r2SCAN+rVV10 predicts that glassy S₅₀Te₃₄Ge₁₆ (remark: a learned potential made the glass; this method failed its lab check; its conductivities tend to be low) has an Allen–Feldman thermal conductivity κ_AF at T = 100 K of 0.133 W m⁻¹ K⁻¹, an Allen–Feldman thermal conductivity κ_AF at T = 150 K of 0.143 W m⁻¹ K⁻¹, an Allen–Feldman thermal conductivity κ_AF at T = 200 K of 0.148 W m⁻¹ K⁻¹, an Allen–Feldman thermal conductivity κ_AF at T = 250 K of 0.150 W m⁻¹ K⁻¹, an Allen–Feldman thermal conductivity κ_AF at T = 400 K of 0.154 W m⁻¹ K⁻¹ and an Allen–Feldman thermal conductivity κ_AF at T = 500 K of 0.155 W m⁻¹ K⁻¹.
r2SCAN+rVV10 gives amorphous Zr36Hf35La29 oxide (remark: a learned potential made the glass; this method failed its lab check; its conductivities tend to be low) an Allen–Feldman thermal conductivity κ_AF at T = 600 K of 0.929 W m⁻¹ K⁻¹.
r2SCAN+rVV10 gives glassy Al₂O₃-SiO₂ (35.1 mol% Al₂O₃, balance SiO₂) (remark: a learned potential made the glass; this method failed its lab check; its conductivities tend to be low) an Allen–Feldman thermal conductivity κ_AF at T = 100 K of 0.470 W m⁻¹ K⁻¹, an Allen–Feldman thermal conductivity κ_AF at T = 150 K of 0.688 W m⁻¹ K⁻¹, an Allen–Feldman thermal conductivity κ_AF at T = 200 K of 0.847 W m⁻¹ K⁻¹, an Allen–Feldman thermal conductivity κ_AF at T = 250 K of 0.964 W m⁻¹ K⁻¹, an Allen–Feldman thermal conductivity κ_AF at T = 400 K of 1.17 W m⁻¹ K⁻¹ and an Allen–Feldman thermal conductivity κ_AF at T = 500 K of 1.24 W m⁻¹ K⁻¹.
r2SCAN+rVV10 predicts that glassy In₀.₇₅Ga₀.₂₅O₁.₅ (remark: a learned potential made the glass; this method failed its lab check; its conductivities tend to be low) has an Allen–Feldman thermal conductivity κ_AF at T = 600 K of 0.893 W m⁻¹ K⁻¹.
r2SCAN+rVV10 predicts that amorphous Ge47Sb9Se29Te15 (remark: a learned potential made the glass; this method failed its lab check; its conductivities tend to be low) has an Allen–Feldman thermal conductivity κ_AF at T = 600 K of 0.190 W m⁻¹ K⁻¹.
r2SCAN+rVV10 gives glassy Se₅₉Si₄₁ (remark: a learned potential made the glass; this method failed its lab check; its conductivities tend to be low) an Allen–Feldman thermal conductivity κ_AF at T = 100 K of 0.141 W m⁻¹ K⁻¹, an Allen–Feldman thermal conductivity κ_AF at T = 150 K of 0.159 W m⁻¹ K⁻¹, an Allen–Feldman thermal conductivity κ_AF at T = 200 K of 0.171 W m⁻¹ K⁻¹, an Allen–Feldman thermal conductivity κ_AF at T = 250 K of 0.177 W m⁻¹ K⁻¹, an Allen–Feldman thermal conductivity κ_AF at T = 400 K of 0.187 W m⁻¹ K⁻¹ and an Allen–Feldman thermal conductivity κ_AF at T = 500 K of 0.190 W m⁻¹ K⁻¹.
r2SCAN+rVV10 predicts that glassy Sb₃₆Ge₂₈S₁₉Te₁₇ (remark: a learned potential made the glass; this method failed its lab check; its conductivities tend to be low) has an Allen–Feldman thermal conductivity κ_AF at T = 600 K of 0.166 W m⁻¹ K⁻¹.
r2SCAN+rVV10 predicts that glassy Bi₂O₃-ZrO₂ (33.3 mol% Bi₂O₃, balance ZrO₂) (remark: a learned potential made the glass; the cells have voids; this method failed its lab check; its conductivities tend to be low) has an Allen–Feldman thermal conductivity κ_AF at T = 600 K of 0.762 W m⁻¹ K⁻¹.
r2SCAN+rVV10 gives glassy Te₅₆Ge₃₃In₁₁ (remark: a learned potential made the glass; this method failed its lab check; its conductivities tend to be low) an Allen–Feldman thermal conductivity κ_AF at T = 600 K of 0.153 W m⁻¹ K⁻¹.
r2SCAN+rVV10 predicts that glassy Te₇₈Ge₁₅Se₇ (remark: a learned potential made the glass; this method failed its lab check; its conductivities tend to be low) has an Allen–Feldman thermal conductivity κ_AF at T = 100 K of 0.122 W m⁻¹ K⁻¹, an Allen–Feldman thermal conductivity κ_AF at T = 150 K of 0.126 W m⁻¹ K⁻¹, an Allen–Feldman thermal conductivity κ_AF at T = 200 K of 0.128 W m⁻¹ K⁻¹, an Allen–Feldman thermal conductivity κ_AF at T = 250 K of 0.128 W m⁻¹ K⁻¹, an Allen–Feldman thermal conductivity κ_AF at T = 400 K of 0.129 W m⁻¹ K⁻¹ and an Allen–Feldman thermal conductivity κ_AF at T = 500 K of 0.129 W m⁻¹ K⁻¹.
r2SCAN+rVV10 gives glassy Se₅₆Si₂₆S₁₃Ge₅ (remark: a learned potential made the glass; this method failed its lab check; its conductivities tend to be low) an Allen–Feldman thermal conductivity κ_AF at T = 600 K of 0.162 W m⁻¹ K⁻¹.
r2SCAN+rVV10 gives glassy La₂O₃-Nb₂O₅ (41 mol% Nb₂O₅, balance La₂O₃) (remark: a learned potential made the glass; this method failed its lab check; its conductivities tend to be low) an Allen–Feldman thermal conductivity κ_AF at T = 600 K of 0.792 W m⁻¹ K⁻¹.
r2SCAN+rVV10 predicts that glassy Al₂O₃-Ta₂O₅-HfO₂-La₂O₃ (25.2 mol% Al₂O₃, 21.1 mol% Ta₂O₅ and 16.3 mol% La₂O₃, balance HfO₂) (remark: a learned potential made the glass; this method failed its lab check; its conductivities tend to be low) has an Allen–Feldman thermal conductivity κ_AF at T = 600 K of 0.886 W m⁻¹ K⁻¹.
r2SCAN+rVV10 predicts that glassy La₂O₃-HfO₂-Sc₂O₃ (32.9 mol% La₂O₃ and 10 mol% Sc₂O₃, balance HfO₂) (remark: a learned potential made the glass; this method failed its lab check; its conductivities tend to be low) has an Allen–Feldman thermal conductivity κ_AF at T = 600 K of 0.877 W m⁻¹ K⁻¹.
r2SCAN+rVV10 predicts that glassy La₂O₃-Nb₂O₅ (42 mol% Nb₂O₅, balance La₂O₃) (remark: a learned potential made the glass; this method failed its lab check; its conductivities tend to be low) has an Allen–Feldman thermal conductivity κ_AF at T = 600 K of 0.799 W m⁻¹ K⁻¹.
r2SCAN+rVV10 gives glassy SnO₂-ZnO-ZrO₂-WO₃ (23 mol% ZnO, 14 mol% ZrO₂ and 9 mol% WO₃, balance SnO₂) (remark: a learned potential made the glass; this method failed its lab check; its conductivities tend to be low) an Allen–Feldman thermal conductivity κ_AF at T = 100 K of 0.412 W m⁻¹ K⁻¹, an Allen–Feldman thermal conductivity κ_AF at T = 150 K of 0.552 W m⁻¹ K⁻¹, an Allen–Feldman thermal conductivity κ_AF at T = 200 K of 0.650 W m⁻¹ K⁻¹, an Allen–Feldman thermal conductivity κ_AF at T = 250 K of 0.718 W m⁻¹ K⁻¹, an Allen–Feldman thermal conductivity κ_AF at T = 400 K of 0.825 W m⁻¹ K⁻¹ and an Allen–Feldman thermal conductivity κ_AF at T = 500 K of 0.858 W m⁻¹ K⁻¹.